amorphous Ga-Zn mixed oxide with a molar Ga-to-Zn ratio of 1:1, Zn atom (bonded to 4 O; 2.94 Å from the defect) at interstitial H (charge +1; as a hydroxyl; nearest metals Ga at 2.3 Å, Zn at 2.3 Å, Ga at 2.4 Å, Ga at 2.6 Å and Zn at 2.8 Å) by r²SCAN (remark: not checked against measurements; a learned potential made the glass; without the cell's charged background, about 0.2 eV higher per unit of positive charge; with the core hole its sign may differ) -> Zn 1s binding energy shift in the initial-state approximation, relative to the Zn mean in the pristine film -0.05 eV, initial-state contribution to the Zn 1s binding energy shift, referenced to the same atom with no defect present 0.41 eV